## hexagonal Rb6HgSe4 [P63mc]
r2SCAN+rVV10, at 0 K, by one route results
spontaneous polarisation: 1.5 μC/cm2

## orthorhombic Sb2AsF9 [Ama2]
r2SCAN, at 0 K, by one route results
spontaneous polarisation: 42.5 μC/cm2

## rhombohedral Li2SrMnF6 [R3]
r2SCAN+U, at 0 K, by one route results
spontaneous polarisation: 39.2 μC/cm2

## α-PbO [P4/nmm]
r2SCAN+rVV10, at 0 K, by one route results
spontaneous polarisation: 0.0 μC/cm2

## rhombohedral AgCd2IO6 [R3]
r2SCAN, at 0 K, by one route results
spontaneous polarisation: 46.9 μC/cm2

## trigonal KNa2Nb3O9 [P3c1]
r2SCAN+rVV10, at 0 K, by one route results
spontaneous polarisation: 48.8 μC/cm2

## orthorhombic K2ZrTe3 [Cmc21]
r2SCAN+rVV10, at 0 K, by one route results
spontaneous polarisation: 5.6 μC/cm2

## LiNbO3-type FeGaO3 [R3c]
r2SCAN, at 0 K, by one route results
spontaneous polarisation: 116.3 μC/cm2